formula; space group; theory; remark; ΔE_mix vs. R3c LiNbO3 and R3c LiTaO3 [meV/atom]
rhombohedral Li2TaNbO6; R3, No. 146; TPSS; doubtful: it includes the strain energy of another functional's geometry; 1.581